Within r²SCAN+rVV10, arsenic replacing phosphorus (As_P) in a sheet of NaAlP2Se6 (7.14% As) is found to have a valence band maximum below the vacuum level of 6.45 eV. The (010) facet of Cd3HgSeTe3 (#8) (6.8 Å film) was studied in HISS, where its valence band maximum below the vacuum level equals 5.99 eV. Within r²SCAN-L, a slab cut parallel to the (110) plane of Ga2NP (about 9 Å thick (on the ordered crystal's own axes), with Sb for the outermost P) is found to have a valence band maximum below the vacuum level of 5.26 eV. The (010) facet of Ag2HgGeSSe3 (#8) (8.3 Å film) was studied in WC, where its valence band maximum below the vacuum level equals 5.65 eV. The (110) facet of ZrMoO4 (#141) (8.8 Å film) was studied in HISS, where its valence band maximum below the vacuum level equals 5.65 eV. Within HSE06+D3, a nanosheet of CdSbO2F (#11) (1 layer) is found to have a valence band maximum below the vacuum level of 6.78 eV. The (110) surface of LaBiO2Se (P21/m) (10.3 Å film) was studied in DFT-HSE06, where its valence band maximum below the vacuum level equals 5.55 eV. The (100) facet of BeZn3Te4 (#121) (14.9 Å film) was studied in TM, where its valence band maximum below the vacuum level equals 5.51 eV.